Calculations on V_Ni⁰ in Hf₃TaNi₄InSn₃ (P-4m2, no. 115) (nickel chemical potential at its upper limit) with DFT (r2SCAN) yield a formation energy of 2.29 eV.
Calculations on V_Cd⁰ in Na₂HgCd₂Te₄ (C2/c, no. 15) (cadmium chemical potential at its upper limit) with DFT (r2SCAN) yield a formation energy of 1.81 eV.
With r2SCAN+rVV10, we obtain for a neutral Se vacancy in Ba2AgAsSe (P63/mmc) (Se-rich) a formation energy of 5.01 eV.
With r2SCAN+rVV10, we obtain for V_Te⁰ in Tm₅Te₈ (R-3m, no. 166) (tellurium chemical potential at its upper limit) a formation energy of 0.79 eV.
With DFT (r2SCAN), we obtain for a neutral Cu vacancy in TlCuZrS3 (Cmcm) (Cu-rich) a formation energy of 0.94 eV.
Calculations on V_In⁰ in InNbO₄ (P2/c, no. 13) (indium chemical potential at its upper limit) with DFT (r2SCAN) yield a formation energy of 8.84 eV.
Calculations on V_N⁰ in CoMn₄N₄ (I4/mmm, no. 139) (nitrogen chemical potential at its upper limit) with DFT (r2SCAN) yield a formation energy of 0.45 eV.
With r2SCAN+rVV10, we obtain for V_Ag⁰ in Ba₂CuAgAs₂ (Pmma, no. 51) (silver chemical potential at its upper limit) a formation energy of 0.39 eV.